We ran B2GP-PLYP-D3(BJ)//ωB97X-D3(BJ) on the gas-phase dissociation Si(O)Me2 → Si(O)Me + CH3 (remark: not checked against measurements) and found that its energy required to break the bond at T = 0 K is 3.55 eV.
We ran r2SCAN + a Boltzmann size-effect model on C54 TiSi2 [Fddd] ((100) top surface, current in that plane and perpendicular to [011], single crystal with fully diffuse surfaces, with a the shortest axis and c the longest) (remark: not checked against measurements; its bulk resistivity comes from a calculation that missed its lab check) and found that its electrical resistivity at T = 295 K for a square cross-section interconnect line with 5 nm width is 43.3 micro-ohm cm, its electrical resistivity at T = 295 K for a square cross-section interconnect line with 10 nm width is 27.2 micro-ohm cm and its electrical resistivity at T = 295 K for a square cross-section interconnect line with 20 nm width is 19.0 micro-ohm cm.
We ran r2SCAN+rVV10//rev-vdW-DF2 on BO_ads on molybdenum (110) (remark: the same calculation in rev-vdW-DF2 missed its lab check) and found that its formation energy referenced to gas-phase BH$_{3}$, H$_{2}$O and H$_{2}$ is -2.66 eV.
We ran transition-state theory on ωB97M-V//r2SCAN+rVV10 on the reaction Hf(NMe2)4 → HfC8H24N4(H)* (in which the surface's O-H bond parts, with what it took from the surface in brackets; Hf(NMe2)4 = tetrakis(dimethylamido)hafnium) at a full inhibitor layer of methanesulfonic acid (bound by MeSO3H + OH* → CH3SO3* + H2O; 4.2 per nm²) on amorphous HfO2 with 6.7 OH per nm² (1.19 nm² cell, gas at 10 Pa) (remark: not checked against measurements; a product has no bond to the surface, and might desorb; one patch of a glass that a learned potential made; other bonds change too; the product can fall back, so it assumes a further step that takes 1 s; with estimated vibrations) and found that its log10 of the net rate per site in s⁻¹ at 150 °C, ignoring competing reactions is -16.0, its log10 of the net rate per site in s⁻¹ at 250 °C, ignoring competing reactions is -16.3 and its log10 of the net rate per site in s⁻¹ at 350 °C, ignoring competing reactions is -17.0.
We ran LAK on r2SCAN geometries on an In atom (bonded to 5 O; 2.70 Å from the defect) at interstitial H (charge +1; as a hydroxyl; nearest metals Zn at 2.5 Å, In at 2.6 Å, In at 2.7 Å, In at 2.9 Å and In at 3.2 Å) in amorphous indium gallium zinc oxide with an atomic ratio of In:Ga:Zn = 2:1:1 (remark: such values missed their lab check, which had only other elements; a learned potential made the glass) and found that its ¹¹⁵In quadrupolar coupling constant C_Q is 239 MHz.
When an O atom (of a hydroxyl; neighbours Zn at 1.99 Å (which has 4 O), Zn at 2.02 Å (4 O), Zn at 2.14 Å (4 O); H at 0.966 Å; 0.97 Å from the defect) at interstitial H (charge -1; as a hydroxyl; nearest metals Zn at 2.5 Å, Zn at 2.5 Å, Zn at 2.5 Å, Ga at 3.2 Å and Ga at 3.2 Å) in amorphous In-Ga-Zn oxide (In:Ga:Zn = 1:2:1) is calculated with LAK ΔSCF on r2SCAN geometries (remark: a learned potential made the glass; metals trap two of the electrons, and in HSE06 such forms are almost never as stable as charge +1; includes a lasting rearrangement of the glass; without the cell's charged background, about 0.2 eV higher per unit of positive charge), the O 1s chemical shift in binding energy, referenced to the average of all O sites in the defect-free film is 1.72 eV.
When the reaction NH3* + O* → NH2* + OH* on N/Ti-terminated TiN(100) is calculated with harmonic transition-state theory on optB88-vdW//rev-vdW-DF2 (remark: the same calculation in rev-vdW-DF2 missed its lab check on barriers; no saddle was found on the path), the log10 of the backward rate constant in site⁻¹ s⁻¹ at 300 °C and unit coverages is 13.1.
When dissolved Ru in Ti2N [P42/mnm] (rich limits set by the pure elements or spontaneous vacancies, ignoring other compounds) is calculated with PBEsol on r2SCAN geometries (remark: the same calculation in r2SCAN missed its lab check), the equilibrium activation energy for diffusion by the Ti vacancy mechanism, relative to its most stable site (Ti-rich limit) is 6.55 eV and the Q (V_Ti mechanism, equilibrium, N-rich, from the most stable site) is 4.34 eV.